Calculated properties

intermetallic Ru2FeSn (space group Fm-3m, No. 225) (axis: c) was studied in PBE, intrinsic part, bands filled at 300 K, where its anomalous Hall conductivity (AHC) equals 349 S/cm and its ANC equals 2.22 A/(m K).
Within r²SCAN, W2Ni2BeSi (tungsten nickel beryllium silicide) (space group Cmcm, No. 63) is found to have a D_calc of 12.47 g/cm3, an energy relative to competing phases of -56 meV atom⁻¹, a cohesive energy of 6.02 eV atom⁻¹ and a DOS(EF) of 0.40 per eV per atom.
Within GGA-PBE, NiBe2B2 (nickel beryllium boride) (space group Pmmn, No. 59) is found to have a D_calc of 3.86 g/cm3, a cohesive energy of 4.82 eV atom⁻¹ and a DOS(EF) of 0.25 per eV per atom.
Fe2RhB (iron rhodium boride) (space group Cmcm, No. 63) was studied in r²SCAN, where its volume equals 11.0 A^3/atom.
Within GGA-PBE, h-TiAl2 is found to have an enthalpy of formation of -0.43 eV atom⁻¹.
Within GGA-PBE, EuW2B6 (europium tungsten boride) (space group Immm, No. 71) is found to have a net magnetic moment μ of 0.71 μ_B/atom.
Within HSE, LuZnON (space group P4/nmm, No. 129) is found to have a theoretical lowest direct bandgap of 1.80 eV and a D_calc of 8.84 g/cm3.
Within HSE, K4Hf5O12 (potassium hafnium oxide) (space group P-3m1, No. 164) is found to have a volume of 14.4 A^3/atom.
Within r²SCAN, CsAgTe (space group P4/nmm) is found to have a theoretical energy band gap of 1.34 eV.
K2UTe3 (potassium uranium telluride) (space group C2/m, No. 12) was studied in GGA-PBE, where its maximum atomic magnetic moment μ_max equals 2.16 Bohr magnetons, its saturation magnetic polarisation Js equals 0.00 T and its energetic preference for ferromagnetism over the lowest-lying alternative ordering equals -48 meV per magnetic atom.
Within r²SCAN+rVV10, LuCuTe2 (lutetium copper telluride) (space group P3m1, No. 156) is found to have a volume of 26.9 A^3/atom.
PtCrO4 (space group I41md) (species: O2) was studied in r²SCAN, where its decomposition energy per O2 released equals 1.66 eV per molecule and its first-stage gravimetric O2 release capacity equals 3.4 %.